| crystal | space group | method | result |
|---|---|---|---|
| CaPd6Bi4 | P-6m2 | r2SCAN | partial DOS of Ca 3d states at E_F per eV and Ca atom 0.32; partial DOS of Pd 4d states at E_F per eV and Pd atom 0.28; partial DOS of Bi 6s states at E_F per eV and Bi atom 0.062; partial DOS of Bi 6p states at E_F per eV and Bi atom 0.50 |
| Fr2PaOCl5 | I4mm | r2SCAN + spin-orbit coupling | valence-band spin splitting Δ_v 62 meV; SOC-induced conduction-band spin splitting 10 meV |
| MnAu3Ga | Cmcm | r2SCAN | calculated E_g^SOC 0.00 eV |
| ZnCoIrO6 | P-31c | r2SCAN+U | Drude plasma frequency 1.00 eV; √⟨v_F²⟩ 1.00 ×10⁵ m/s; product of resistivity and mean free path 53.3 ×10⁻¹⁶ Ω m²; plasma frequency along the direction where it is lowest 0.98 eV; ω_p,max 1.05 eV; ρλ product along the best axis 44.2 ×10⁻¹⁶ Ω m² |
| C24H18Cl2N4O2 | No. 2 | r2SCAN+rVV10 | energy above hull (E_hull) 190 meV per atom; cohesive energy of the solid 5.26 eV/atom; ρ_calc 1.56 g/cm3 |
| Ti2LiO4 | No. 12 | r2SCAN+U | average QTAIM atomic volume of Li 3.0 Å³; average QTAIM atomic volume of Ti 7.5 Å³; average QTAIM atomic volume of O 14.1 Å³ |
| AuY2Ge3 | No. 69 | r2SCAN | DOS(E_F) (with SOC) 0.31 per eV per atom |
| AlAu3Ti | No. 221 | r2SCAN | Au–Al nearest-neighbor distance 2.69 Å; Ti–Au nearest-neighbor distance 2.81 Å; nearest-neighbour Au–Au distance 2.93 Å |
| PtY2Se | No. 63 | r2SCAN | principal component of the electric field gradient at the selenium site 3.11 ×10²¹ V/m²; η_Q(Se) 0.00 |
| In3AgTe4 | No. 115 | r2SCAN+rVV10 | energy above hull (E_hull) 134 meV per atom; cohesive energy of the solid 2.89 eV/atom; ρ_calc 5.36 g/cm3; formation energy with SOC -0.242 eV/atom |
| In2Cu9Hf | No. 166 | r2SCAN | nearest-neighbour Cu–Cu distance 2.43 Å; Cu–In nearest-neighbor distance 2.80 Å; Hf–Cu nearest-neighbor distance 2.83 Å |
| Ba4YZn5 | P4/mmm | r2SCAN | shear modulus G 18.1 GPa; E 44.7 GPa; ν 0.24; ρ_calc 5.16 g/cm3; bulk modulus of elasticity 28.1 GPa; A_U 0.24 |